Calculated properties

TiSi (Pnma, no. 62), beryllium diffusion via vacancies, replacing silicon, paired with a silicon vacancy, with b < c < a | r²SCAN | Bader charge of Be in the lowest-energy configuration: 0.31 e | magnetic moment of Be in the lowest-energy state: 0 Bohr magnetons | defect relaxation volume in the ground state: -6.3 Å³ | d_min(Be-Si) in the lowest-energy configuration: 2.24 Å | d_min(Be-Ti) in the lowest-energy configuration: 2.56 Å